When the N–Li complex (N_{O}–Li_{i}) in m-HfO2 is calculated with PBE0, the E(+3/+2) - E_VBM is 1.81 eV and the E(+2/0) - E_VBM is 1.82 eV.

When a Se vacancy defect (VSe) in Mg2Ga2SeS4 (space group #164) is calculated with DD-RSH-CAM (remark: further charges may be stable), the E(+2/+1) - E_VBM is 1.73 eV, the E_CBM - E(+2/+1) is 0.14 eV, the E(+1/0) - E_VBM is 1.83 eV and the E_CBM - E(+1/0) is 0.03 eV.

When a Se vacancy defect (VSe) in BiCuOSe (space group #129) is calculated with r2SCAN with HSE06 band edges (remark: further charges may be stable), the E(+2/0) - E_VBM is 0.75 eV and the E_CBM - E(+2/0) is 0.38 eV.

We ran r2SCAN with HSE06 band edges on Li replacing Sr (LiSr) in monazite-type SrSeO4 and found that its E(0/-1) - E_VBM is 1.72 eV and its E_CBM - E(0/-1) is 4.24 eV.

We ran DD-RSH-CAM on Se replacing As (SeAs) in SrGa2As2 (space group #10) (2n site at (0.26, 0.5, 0.53)) and found that its E(+1/0) - E_VBM is 0.88 eV and its E_CBM - E(+1/0) is 0.00 eV.

We ran r2SCAN+rVV10 with HSE06 band edges on antisite P on the Si sublattice (PSi) in Sr2GaSiP (space group #11) (remark: further charges may be stable) and found that its E(+1/0) - E_VBM is 0.43 eV and its E_CBM - E(+1/0) is 0.01 eV.

We ran DFT-HSE06 on a H interstitial defect (H_{i}) in ordered Ga0.875Al0.125Sb (space group #216) and found that its E(+1/-1) - E_VBM is 0.47 eV and its E_CBM - E(+1/-1) is 0.46 eV.

We ran r2SCAN with HSE06 band edges on Mg on La's site in LaCuHf2N4 (space group Cmcm) (remark: further charges may be stable) and found that its E(0/-1) - E_VBM is 0.08 eV and its E_CBM - E(0/-1) is 0.92 eV.